Computed values

GST-124 (GeSb₂Te₄), 2D sheet by r2SCAN+rVV10 -> calculated largest energy gap near the Fermi level 0.559 eV, calculated energy gap between occupied and unoccupied states 0.559 eV
trigonal SnSi₅ (P3m1) by HSEsol -> calculated largest energy gap near the Fermi level 0.530 eV, calculated energy gap between occupied and unoccupied states 0.530 eV
Sb2Te3, neutral Te-on-Sb antisite in a sheet, 35-atom cell by HSE06 -> calculated largest energy gap near the Fermi level 0.628 eV, calculated energy gap between occupied and unoccupied states 0.000 eV, M_tot per cell 1 Bohr magnetons, maximum spin magnetic moment on a single atom 0.111 Bohr magnetons
rhombohedral Mg₂SnGeO₆ (R3), In dopant on a Mg site (In(Mg)) (site 1 of 2), 1/8 substitution by PBEsol -> calculated largest energy gap near the Fermi level 2.167 eV, calculated energy gap between occupied and unoccupied states 0.000 eV
CaF2 (I4/mmm), under +1% of biaxial strain in the (001) plane by PBE0 -> calculated largest energy gap near the Fermi level 9.776 eV, calculated energy gap between occupied and unoccupied states 9.776 eV; vs measured: unstrained CaF2 (Fm-3m): band gap 12.6 eV
lead dibromide (PbBr₂), Sb dopant on a Pb site (Sb(Pb)) in a sheet, 25% Sb-doped by LDA -> calculated largest energy gap near the Fermi level 1.351 eV, calculated energy gap between occupied and unoccupied states 0.023 eV
indium(III) nitride (InN), neutral N vacancy (V(N)), supercell of 36 atoms by PBEsol -> calculated largest energy gap near the Fermi level 0.793 eV, calculated energy gap between occupied and unoccupied states 0.000 eV; vs measured: undoped InN (wurtzite, P63mc): band gap 0.7 eV (298 K, approximate)
trigonal HfSSe (P3m1) by LDA -> calculated largest energy gap near the Fermi level 0.410 eV, calculated energy gap between occupied and unoccupied states 0.410 eV
hexagonal titania (TiO₂) (P6₂22), Al dopant on a Ti site (Al(Ti)), 1/9 substitution by PBEsol+U -> calculated largest energy gap near the Fermi level 3.708 eV, calculated energy gap between occupied and unoccupied states 0.000 eV; vs measured: TiO2 (TiO2(B)): band gap 3.0 eV (n-type)
Hf2ZrSe6 (P-3m1), neutral Hf-on-Zr antisite, 36-atom cell by r2SCAN+rVV10 -> calculated largest energy gap near the Fermi level 0.440 eV, calculated energy gap between occupied and unoccupied states 0.440 eV
ScInO3 (R3c) by r2SCAN -> calculated largest energy gap near the Fermi level 3.507 eV, calculated energy gap between occupied and unoccupied states 3.507 eV
cubic boron nitride (BN) (F4̄3m), C dopant on a N site (C(N)), 1/27 substitution by r2SCAN+D4 (remark: doubtful: the moment doesn't fit the electron count, so bands are partly filled on this k-mesh) -> calculated largest energy gap near the Fermi level 4.552 eV, calculated energy gap between occupied and unoccupied states 0.000 eV; vs measured: undoped BN (cubic, F-43m): band gap 6.2 eV (indirect)
scheelite lutetium vanadate, neutral vanadium vacancy (Vac(V)), supercell of 24 atoms by PBE -> calculated largest energy gap near the Fermi level 1.154 eV, calculated energy gap between occupied and unoccupied states 0.000 eV; vs measured: undoped LuVO4 (I41/amd): band gap 3.8 eV (single crystal)
orthorhombic InAlAsP (Pmm2), neutral In vacancy (V(In)), supercell of 32 atoms by r2SCAN (remark: doubtful: the moment doesn't fit the electron count, so bands are partly filled on this k-mesh) -> calculated largest energy gap near the Fermi level 1.062 eV, calculated energy gap between occupied and unoccupied states 0.000 eV
rhombohedral TeSO₆ (R3̄), Nb dopant on a Te site (Nb(Te)), 1/4 substitution by LDA -> calculated largest energy gap near the Fermi level 1.331 eV, calculated energy gap between occupied and unoccupied states 0.000 eV
trigonal BaCa₂S₃ (P3̄m1) by LDA -> calculated largest energy gap near the Fermi level 1.777 eV, calculated energy gap between occupied and unoccupied states 1.777 eV